{"compound": "Ni5B2", "space_group": "Cmmm, No. 65", "method": "mBEEF", "magnetic moment per atom [μB/atom]": 0.26}
{"compound": "WTa2S4Se2", "space_group": "P3m1", "method": "rev-vdW-DF2", "near-Fermi-level density of states (DOS, window half-width ≈ 0.2 eV) [states/eV per atom]": 0.595}
{"compound": "MgSc2HfO6", "space_group": "P-6m2, No. 187", "method": "SevenNet-l3i5 (machine-learned potential)", "remark": "without LO-TO splitting", "highest optical phonon frequency at Γ [cm-1]": 713}
{"compound": "C6H7NTe3", "space_group": "P21/m", "method": "DFT-r2SCAN", "conduction-band effective mass [m0]": 1.84}